Computed values

Crystal & Symmetry & Case & Functional & Remark & Result \\
\hline
Si3Ge (P-4m2) with P on 0.694% of the Si sites (2.5×10²⁰ cm⁻³) & - & ordered alloy, periodic array of neutral dopants, site beside 4 Si, at the undoped r2SCAN lattice, site symmetry -42m, no spin-orbit coupling & LAK on r2SCAN geometries & not checked against measurements; another form is close in energy, and other methods may prefer it & penetration of the Fermi level into the rigid conduction band of the undoped host filled with as many electrons 0.226 eV; rigid-band density of states at the Fermi level of the undoped host at the same electron concentration 2.7e+21 per eV per cm³ \\
monoclinic ZrO2 & - & P_O center, Wyckoff 4e, neighbour shell 3 × Zr + 1 × O, d_avg = 2.21 Å & DD-RSH-CAM & this method missed its lab check & (+/3+) CTL above the VBM 3.75 eV; (+/3+) CTL below the CBM 2.54 eV; (-/+) CTL above the VBM 4.23 eV; (-/+) CTL below the CBM 2.06 eV \\
α-cristobalite SiO2(101) with 4.9 single silanols per nm² & - & (dimethylamino)trimethylsilane adsorbed, 1.63 nm² cell, gas at 10 Pa & transition-state theory on optB88-vdW//r2SCAN+rVV10 & not checked against measurements & log10(θ) at adsorption-desorption equilibrium for the intact molecule, 250 °C, reactions ignored -3.2 \\
gas-phase ligand exchange CuCl + SiH3N(CH3)2 → Cu(N(CH3)2) + SiH3Cl & - & - & PW6B95-D3(BJ)//ωB97X-D3(BJ) & not checked against measurements & enthalpy change from reactants to products at 298 K 106.0 kJ mol⁻¹ \\
bixbyite In2O3 & Ia-3 & Al on In's site, S6-symmetric In site, charge +2, no free-carrier scattering & r2SCAN + T-matrix and Boltzmann transport & this method missed its lab check on dopants that give free carriers; the defect's scattering is probably a little low & number density of defects degrading the 300 K lattice thermal conductivity by 10% 2.3e+19 cm⁻³; number density of defects degrading the 300 K lattice thermal conductivity by 50% 4.1e+20 cm⁻³ \\
wurtzite GaN alloyed with Sc at 33.3% of the cation sites & - & (0001) thin film under +3% biaxial strain, one quasirandom Ga32Sc16N48 supercell & LDA & not checked against measurements & open-circuit longitudinal sound velocity along the c axis 6.68 km/s \\
amorphous Ga-Zn oxide (Ga:Zn = 1:2) & - & Ga atom (neighbours O at 1.82, 1.86 and 1.99 Å; nearest metal Zn at 3.02 Å; 1.7 Å from the defect) with the most spin in its sphere at an O vacancy (charge +1; the missing O was bonded to 1 Ga and 2 Zn; nearest metals Ga at 1.7 Å, Zn at 2.0 Å, Zn at 2.3 Å, Ga at 3.2 Å and Ga at 3.5 Å) & LAK on r2SCAN geometries & not checked against measurements; a learned potential made the glass; the isotropic part lacks core polarization; this form is never the stable one in HSE06 & Ga-69 isotropic HFCC 1834 MHz; principal ⁶⁹Ga hyperfine coupling constant of smallest magnitude 1770 MHz; gallium-69 principal hyperfine parameter A of intermediate magnitude 1773 MHz; gallium-69 principal hyperfine parameter A of largest magnitude 1960 MHz \\
sulfur–calcium neutral-atom pair in isolation & - & state: lowest found, energy reference: free atoms & scalar-relativistic Hartree-Fock & not checked against measurements & V(r = 1.6 Å) 8.965 eV; V(r = 1.8 Å) 3.050 eV; V(r = 2 Å) 0.012 eV \\
InGaZnO4 & P2/m & N_O center, cation-ordered cell, O site with 3 In + 1 Zn neighbours and average bond length 2.12 Å, M = 0 μB at charge +5, M = 1 μB at charge +4 & HISS & it has rearranged away from the named sites; an unsure charge correction; such values missed their lab check & vertical transition energy for radiative electron capture, initial charge state +5 1.64 eV; vertical excitation energy from the VBM to the defect level, initial charge state +5 2.40 eV \\
Al(C2H5)F2/IrAl(110) with mixed Al/Ir termination & - & - & rev-vdW-DF2 & - & zero-point energy change on adsorption (ΔZPE) 0.02 eV; q_Bader(ads) -0.29 e; work function change upon adsorption at one adsorbate per 1.02 nm² -0.09 eV; highest adsorbate normal-mode frequency (harmonic approximation) 2979 1/cm \\
La,Ge-codoped t-HfO2 (P42/nmc) with 12.5% La and 6.25% Ge on the cation sublattice and 3.12% of O sites vacant for charge compensation & - & fully relaxed, single Hf26La4Ge2O62 SQS & r2SCAN+rVV10 & the tetragonal cell is distorted, and is tetragonal only on average & average Z*_Born(La) 4.23 e; average Z*_Born(Hf) 5.18 e; average Z*_Born(Ge) 3.89 e; average Z*_Born(O) -2.57 e \\
2H-MoSe2 (P63/mmc) with Ta on 4.17% of the Mo sites (6.7×10²⁰ cm⁻³) & - & bulk layered crystal, periodic array of neutral dopants, at the undoped r2SCAN+rVV10 lattice, no spin-orbit coupling & r2SCAN on r2SCAN+rVV10 geometries & not checked against measurements & number of valence-band holes per acceptor 1 \\
the first intermediate in the aqueous cleavage of the Si-O bond of Si(OSiH3)(OH)2-OSiH3 (a cluster model of SiO2) by HF with H3O⁺ & - & 3 further explicit waters, etchant at 1 mol/L, its parts already together, associative path; at this point: adduct & ωB97M-V/SMD//B3LYP-D4 & - & Si-O WBO (bond to leaving group) 0.70; q_IAO(central Si) 1.93 e; IAO charge q(O) of the leaving atom -1.02 e; Wiberg index of the Si–F bond just formed 0.51 \\
gas-phase dissociative ionization e⁻ + Fe(acac) → Fe + acac⁺ (rearranged) + 2 e⁻ & - & acac: acetylacetonato & ωB97M-V//ωB97X-D3(BJ) & not checked against measurements; a ground state's spin is unsure & thermochemical threshold at 0 K 11.50 eV \\
Cu2O(100) with 5.6×10¹⁴ cm⁻² bridging OH (copper native oxide model) & - & MoCl5 adsorbed on a full inhibitor layer of butanethiol (bound by BuSH + OH* → C4H9S* + H2O; 5.6 per nm²), less one molecule per cell,, slab cell with a surface area of 1.43 nm² & transition-state theory on optB88-vdW//r2SCAN+rVV10 & not checked against measurements; with estimated vibrations & Arrhenius E_des for intact molecular desorption at 400 °C 1.16 eV; log10 of the first-order rate constant for molecular desorption in s⁻¹ at 250 °C 6.9; log10 of the first-order rate constant for molecular desorption in s⁻¹ at 400 °C 9.5; log10 of the first-order rate constant for molecular desorption in s⁻¹ at 550 °C 11.0 \\
SiO2/Si3N4 interface & - & N atom (bonded to 1 H at 1.01 Å and 2 Si at 1.71 to 1.75 Å; 5.1 Å from the defect's centre; 2.9 Å into the amorphous Si3N4 from the interface) at an N vacancy (charge 0; spin moment 1 μB; 5.8 Å into the amorphous Si3N4 from the interface) in a stack & HSE06 ΔSCF & atoms' shifts narrowly missed their lab check; one small model of the interface; the mean of any spin-split line; atoms move off their sites & N 1s XPS peak shift toward higher binding energy from the average position inside the amorphous Si3N4 before the defect is introduced 0.51 eV \\